{"compound": "adsorbate-free Mo(110) against non-crystalline Si3N4 with 4.3 NH2 and 4.3 NH per square nanometre", "system": "initial uptake of MoCl5 after the inhibitor imidazole (100 Pa; a layer with a one-molecule gap in each cell wherever it stays), precursor at 10 Pa", "method": "transition-state theory on rev-vdW-DF2//r2SCAN+rVV10 (no better than guessing on published processes)", "remark": "this method missed its lab check on sticking probabilities; first steps on ideal surfaces, not a film's selectivity; one patch of a glass that a learned potential made; the limits are for a further step that takes 1 s or no time; the slab has a lower form; this approach missed its lab check on selectivity; uptake on Mo(110) may be too high; uptake on Si3N4 is rough", "lower limit of log10 of the uptake-rate ratio Mo(110)/Si3N4 at 550 °C": 0.4, "upper bound on log10 of the uptake-rate ratio, Mo(110) to Si3N4, at 550 °C": 1.4}